Formula; Symmetry; Functional; Remark; m_e* [m_e]
TaNaCs2Te2Se2; C2, monoclinic; TM; -; 0.80
Ba8SiGe3O16; Pm; r2SCAN+rVV10; -; 0.44
Cd2MnTe3; P63mc; DFT-PBEsol; "not the ground state; doubtful"; 0.84
SnTiS4; I-4, tetragonal; mBEEF; -; 0.71
Ca6SeS4; C2/m; DFT-r2SCAN; doubtful; 0.61
Sb8Te3S9; Pm, monoclinic; rVV10; -; 0.32
Zn5OSe4; I-4m2, tetragonal; DFT-r2SCAN; -; 0.13
InPS3Se; P1, triclinic; PBEsol+D3(BJ); -; 0.33
Ga2Ge2O7; C2/m, monoclinic; MGGAC; -; 0.29
Al2BNP2; Cm, monoclinic; DFT-HSE06; -; 0.31
Pt2HfS3Se3; P3m1, trigonal; r2SCAN+rVV10; -; 0.43
Al2Ga3P4Sb; R3m, rhombohedral; DFT-HSE06; -; 0.35